Sc2BaF8 in Cmmm; r2SCAN meta-GGA; V/N: 18.6 Å³ per atom